First-principles data

With TASK, we obtain for CH3Cl in P21/c (remark: doubtful: the cells may differ in a second way, such as a distortion that only some of them made, so their differences needn't come from the stated change) a mean electron mass of 1.66 m_e.

Calculations on SrMg2Te3 in P-3m1 with HSE06 hybrid DFT yield a mean electron mass of 0.27 m_e.

With r2SCAN meta-GGA, we obtain for Mg3CdBeSeTe4 in Cm a mean electron mass of 0.23 m_e.

Calculations on CaAl2Te4 in I422 with MS2 yield a mean electron mass of 0.29 m_e.

With DFT (PBEsol), we obtain for ordered Ba0.5Sr0.5LiSb in P-3m1 a mean electron mass of 0.35 m_e.

Calculations on Y2LuScS6 in C2/m with DFT (PBEsol) yield a mean electron mass of 0.58 m_e.

Calculations on C16H22Br6F2N2Pb in P-1 with r²SCAN+rVV10 yield a mean electron mass of 2.45 m_e.

Calculations on pyrochlore Sc2Si2O7 in Fd-3m (+2.25% shear strain between [001] and [110]) with DFT (PBEsol) (remark: doubtful) yield a mean electron mass of 1.81 m_e.

With DFT-LDA, we obtain for ordered Mg0.25Cd0.5Hg0.25S in I-42m (uniaxial ε_[100] = +1.6%, ε⊥ = 0) a mean electron mass of 0.12 m_e.

Calculations on cesium nickel bromide (Cs2NiBr5) in P4/mmm with r²SCAN+rVV10 (remark: doubtful) yield a mean electron mass of 1.42 m_e.

Calculations on lead cadmium selenide (PbCdSe2) in P3m1 (at a pressure of 4 GPa) with DFT-LDA (remark: doubtful) yield a mean electron mass of 0.21 m_e.

With r2SCAN meta-GGA, we obtain for ordered GeSe0.25Te0.75 in Cm (remark: doubtful) a mean electron mass of 0.16 m_e.

With r2SCAN meta-GGA, we obtain for calcium magnesium titanium oxide (CaMgTi4O10) in Amm2 (remark: doubtful) a mean electron mass of 1.35 m_e.

Calculations on Sb2S7 in P-1 with SG4 yield a mean electron mass of 0.79 m_e.

Calculations on gadolinium vanadium oxide (GdVO4) in I41/amd (uniaxial ε_[110] = +1.5%, ε⊥ = 0) with DFT (PBEsol) yield a mean electron mass of 1.04 m_e.

Calculations on zinc blende CdS in F-43m (uniaxial ε_[110] = +3%, ε⊥ = 0) with HSE06 hybrid DFT yield a mean electron mass of 0.16 m_e. In the lab, unstrained CdS (phase not stated) shows an electron mass of 0.21 m_e (averaged effective mass).

With rVV10, we obtain for GeH3BrClF in Pnma a mean electron mass of 1.98 m_e.

With HSE06 hybrid DFT, we obtain for cesium cadmium indium chloride (CsCdInCl6) in P312 a mean electron mass of 0.62 m_e.

Calculations on KF in Fm-3m with DFT (PBEsol) yield a mean electron mass of 0.54 m_e.

With DFT (PBEsol), we obtain for Mg2LaTaO6 in R-3 (+3% uniaxial strain along [11-20], other dimensions held) a mean electron mass of 0.86 m_e.

Calculations on ordered BaCd2Si1.5Ge0.5O7 in Pm with DFT (PBEsol) yield a mean electron mass of 0.42 m_e.

Calculations on WSe2 in P-6m2 (+5.4% shear strain between [11-20] and [1-100]) with mTASK (remark: doubtful) yield a mean electron mass of 0.47 m_e.

Calculations on LuHI2 in P63/mmc (on the lattice of LaHI2) with r²SCAN-L yield a mean electron mass of 0.74 m_e.

With r2SCAN meta-GGA, we obtain for HgMg4S5 in I-4 (+4.5% uniaxial strain along [110]) a mean electron mass of 0.31 m_e.